First-principles data

Calculations on the etch step (*O)2(*SiF)SiF + HF(g) → (*O)(*SiF)SiF2 + *OH (HF breaking the Si-O back bond; O inserted in two of its back bonds) on Si(100)-(2×1), with one F on each dimer atom (1.18 nm² cell) with r2SCAN+rVV10 (remark: not checked against measurements) yield an adsorption energy of the pre-reaction complex (negative if exothermic) of -0.37 eV and a reaction energy from separated reactants to product of -0.62 eV. With HSE06-D3(BJ)//r2SCAN+rVV10, we obtain for the reaction O-ZnEt* + O3 → O-Zn(OOOEt)* (oxidant's insertion; following O-H* + ZnEt2 → O-ZnEt* + C2H6; the grafted Zn is bonded to one O and one OH of the surface) on hydroxylated wurtzite ZnO(0001) surface with a bridging OH density of 5.6 nm⁻² (1.08 nm² cell) (remark: not checked against measurements; an electron probably moves on adsorption; its electronic state is in doubt; the polar slab has an unscreened field; the surface has already gained unpaired spins) a precursor-state adsorption energy before reaction (negative = bound) of -1.24 eV. With HSE06-D3(BJ)//r2SCAN+rVV10, we obtain for the reaction O-SiH(NMe2)2* + H2O → O-SiH(NMe2)(OH)* + HNMe2 (co-reactant's ligand exchange; following O-H* + SiH(NMe2)3 → O-SiH(NMe2)2* + HNMe2; the grafted Si is bonded to one O of the surface) on α-cristobalite SiO2(101) with 4.9 single silanols per nm² (1.63 nm² cell) (remark: not checked against measurements) a precursor-state adsorption energy before reaction (negative = bound) of -0.74 eV and an overall reaction energy at the best site found, separated reactants to separated products of -0.47 eV. With ωB97M-V//r2SCAN+rVV10, we obtain for the reaction BH3(g) → BH2* + H* (dissociative adsorption; BH2 goes to the Ge atom and H to the Si atom) at the two atoms of one dimer (bare Si and bare Ge) on H/Si(001)-(2×1), H-covered everywhere but the reaction site (2.36 nm² cell) (remark: not checked against measurements) a precursor-state adsorption energy before reaction (negative = bound) of -1.89 eV.